Compound, Space group, System, Theory, Result
HfCoSi, P4/nmm, "(100) surface, 7.4 Å film", r2SCAN+rVV10, electronic density of states near the Fermi level (within about 0.2 eV) 0.638 states/eV per atom
ZrTa8Nb2, -, "(001) film, about 7 Å thick (on the ordered crystal's own axes)", DFT (PBEsol), electronic density of states near the Fermi level (within about 0.2 eV) 1.140 states/eV per atom
AgAl3, Pmmn, "(100) surface, 5.8 Å film", r2SCAN meta-GGA, electronic density of states near the Fermi level (within about 0.2 eV) 0.283 states/eV per atom
EuHg, "Pm-3m, #221", -, HSE06 hybrid DFT, electronic density of states near the Fermi level (within about 0.2 eV) 0.492 states/eV per atom; spin polarization near EF 1.65 %; largest single-site spin moment (m_max) 6.985 μ_B
SrCa2Zn2Si2(11-20) surface, "R-3m, #166", 4.2 Å film, DFT (PBEsol), electronic density of states near the Fermi level (within about 0.2 eV) 0.837 states/eV per atom
Sc3RuCo2Sn3(10-10) surface, "P-62m, #189", 12.8 Å film, HSE06 hybrid DFT, electronic density of states near the Fermi level (within about 0.2 eV) 0.274 states/eV per atom; spin polarization near EF 54.41 %; largest single-site spin moment (m_max) 1.652 μ_B
TiTaW4, "Cmmm, #65", -, HSE06 hybrid DFT, electronic density of states near the Fermi level (within about 0.2 eV) 0.560 states/eV per atom
BaVAs2O8(100) surface, "C2/m, #12", 12.3 Å film, vdW-DF2, electronic density of states near the Fermi level (within about 0.2 eV) 0.157 states/eV per atom; spin polarization near EF -86.58 %; largest single-site spin moment (m_max) 0.153 μ_B